Computed values

AlN (wurtzite), Lu content 33.3% of cation sites, (0001) film, 0% biaxial strain, Al₃₂Lu₁₆N₄₈ SQS cell, homogeneous polarization switching via the h-BN-like structure by r2SCAN+rVV10 => saddle-point volume per cation site 22.29 Å³, c/a ratio at the saddle point 1.418, theoretical VBM–CBM gap (at the transition state) 1.80 eV
cyclo-C(CH₂CH₃)(SiH₃)CHCHCHCH adsorbed on the Co/Si-terminated CoSi₂(110) surface by optB88-vdW//rev-vdW-DF2 (remark: the same calculation in rev-vdW-DF2 missed its lab check on binding energies) => harmonic free energy of adsorption at 10 Pa and 200 °C 0.02 eV, harmonic free energy of adsorption at 10 Pa and 300 °C 0.32 eV, harmonic free energy of adsorption at 10 Pa and 400 °C 0.62 eV
amorphous SiO₂ with a surface OH density of 4.1 nm⁻², etch step (*O)SiF3 + MeOH(g) → *OH + SiF3(OCH3)(g) (MeOH breaking the last Si-O back bond; once the site has reacted with 2 HF), Si site with initial Si-F bond lengths of 1.56, 1.57 and 1.57 Å and Si-O of 1.60 Å, cleavage of the 1.60 Å bond, 1.45 nm² surface cell by HSE06-D3(BJ)//r2SCAN+rVV10 (remark: one patch of a glass that a learned potential made; one site of one small amorphous model; the surface is metastable, as it has a lower form) => theoretical electronic band gap of the thin slab prior to the step, with surface states included 7.52 eV, highest occupied level of the slab relative to the vacuum level before reaction -9.15 eV, lowest unoccupied orbital energy of the initial slab on the absolute vacuum scale -1.63 eV, theoretical HOMO–LUMO gap of the thin slab after the step (including surface states, any gaseous product removed) 7.15 eV, highest occupied energy level of the slab relative to vacuum after the reaction step and removal of any gaseous product -8.62 eV, bottom of the slab's unoccupied states relative to vacuum at the end of the step, with any evolved gas removed -1.48 eV
reaction RuCp2* → Ru(cyclo[CCHCHCHCH])(Cp)* + H* on Ru(0001) by optB88-vdW//rev-vdW-DF2 (remark: the same calculation in rev-vdW-DF2 missed its lab check) => forward activation barrier from the adsorbed reactant 0.31 eV, E_TS − E(gas-phase reactant) -0.78 eV